First-principles data

Calculations on RuOF2 [Pca2_1] with r2SCAN+rVV10 (remark: elastically unstable) yield a single-crystal elastic constant C11 of 207 GPa, a single-crystal elastic constant C12 of 20.5 GPa, a single-crystal elastic constant C13 of 88.8 GPa, a single-crystal elastic constant C22 of 75.4 GPa, a single-crystal elastic constant C23 of 18.0 GPa and a single-crystal elastic constant C33 of 187 GPa.

Calculations on Cs3Y(BO3)2 [P-3m1] with r²SCAN yield an electron band mass of 0.64 m₀.

Calculations on RbCoPuCl6 [C2] with r2SCAN+U+rVV10 yield a distance to the convex hull of 67 meV atom⁻¹, a mass density of 3.60 g/cm3 and a formation enthalpy with spin-orbit coupling of -1.880 eV atom⁻¹.

With r2SCAN+rVV10, we obtain for NaPb2PuCl8 [P2/m] a saturation magnetisation μ_0M_s of 0.16 T.

With r2SCAN + spin-orbit coupling, we obtain for C11H11NO2 [P2_1] a r2SCAN-calculated gap including spin-orbit effects of 3.97 eV.

Calculations on V2SnC MAX phase with r²SCAN yield a B_0 of 138 GPa.

With r2SCAN+rVV10, we obtain for Rb2NiCrS4 [Fddd] a total magnetic moment per atom of 0.00 μB per atom.

With r²SCAN, we obtain for CaCoGa3 [I4mm] an average atomic basin volume of calcium from Bader analysis of 13.8 Å3, an average atomic basin volume of cobalt from Bader analysis of 17.1 Å3 and an average atomic basin volume of gallium from Bader analysis of 19.8 Å3.

With r²SCAN, we obtain for Zr2Zn [I4/mcm] a density of electronic states at ε_F of 0.77 per eV per atom.

Calculations on KNd3Te8 [P2_1/c] with r2SCAN+rVV10 yield a nearest-neighbour Te–Te distance of 2.85 Å, a first-neighbor distance r(Nd–Te) of 3.21 Å and a first-neighbor distance r(K–Te) of 3.53 Å.

With r2SCAN + spin-orbit coupling, we obtain for LiH2At [Cmcm] a hole-band spin splitting of 0.00 meV, a linear-in-k valence-band spin-splitting parameter of 0.00 eV Å, an energy separation of the spin-split conduction bands of 0.00 meV and a conduction-band spin-splitting coefficient α of 0.00 eV Å.

With r²SCAN, we obtain for CoIrAl2 [P4/mmm] a C_abs/V of a small sphere in water (400–700 nm) of 17 μm²/μm³ and a C_abs/V of a small sphere in water (700–1350 nm) of 7.4 μm²/μm³.

With r2SCAN+rVV10, we obtain for USb [R-3m] a bare plasma frequency ω_pl of 2.21 eV, a root-mean-square Fermi velocity of 4.52 ×10⁵ m/s, a ρλ of 48.5 ×10⁻¹⁶ Ω m², a ħω_p,min of 1.97 eV, a plasma frequency along the direction where it is highest of 2.32 eV and a resistivity–mean free path product along the best axis of 44.3 ×10⁻¹⁶ Ω m².

Calculations on Y2CuAu3Ga4 [P-4m2] with r²SCAN yield a 4d orbital population per Y atom (occupied states) of 2.0, a centre of gravity of the occupied Y 4d states with respect to the Fermi energy of -2.41 eV, a 3d orbital population per Cu atom (occupied states) of 9.7, a centre of gravity of the occupied Cu 3d states with respect to the Fermi energy of -3.09 eV, a 5d orbital population per Au atom (occupied states) of 9.5 and a centre of gravity of the occupied Au 5d states with respect to the Fermi energy of -5.51 eV.

Calculations on La8Ag2Ga [C2/m] with r²SCAN yield a mean net atomic charge of La from Bader analysis of 0.69 e, a mean net atomic charge of Ag from Bader analysis of -1.81 e and a mean net atomic charge of Ga from Bader analysis of -1.88 e.

With r²SCAN, we obtain for La3Ni6Zn2 [Im-3m] a calculated bandgap of 0.00 eV.

With r2SCAN+rVV10, we obtain for AlH4 [P-31m] an electron band mass of 0.50 m₀.

With r²SCAN, we obtain for WO3 [P2_12_12_1] an average atomic basin volume of tungsten from Bader analysis of 9.0 Å3 and an average atomic basin volume of oxygen from Bader analysis of 14.5 Å3.

With HSE, we obtain for K2UO4 [I4/mmm] a calculated bandgap of 3.92 eV.

With r2SCAN+U, we obtain for KUWO6 [Imma] an electric field gradient (EFG) V_zz at potassium nuclei of 0.63 ×10²¹ V/m², an EFG asymmetry parameter η at the K site of 0.60, a magnitude of e²qQ/h at the K site of 0.912 MHz, a highest K NQR frequency of 0.483 MHz, an electric field gradient (EFG) V_zz at tungsten nuclei of 7.61 ×10²¹ V/m² and an EFG asymmetry parameter η at the W site of 0.51.

With r²SCAN, we obtain for RhCuGe2 [Pmc2_1] a density of electronic states at ε_F of 0.28 per eV per atom.

With r²SCAN, we obtain for Lu2AlSi2 [Immm] an average atomic basin volume of lutetium from Bader analysis of 15.4 Å3, an average atomic basin volume of aluminum from Bader analysis of 13.5 Å3 and an average atomic basin volume of silicon from Bader analysis of 25.1 Å3.

Calculations on Mn2Ge3O8 [C2/m] with r2SCAN+U yield an energy separation to the next valence band of the same spin of 0.38 eV.

Calculations on W17O47 [P2/m] with HSE yield a highest W on-site moment magnitude within atom-centered spheres of 0.40 μB.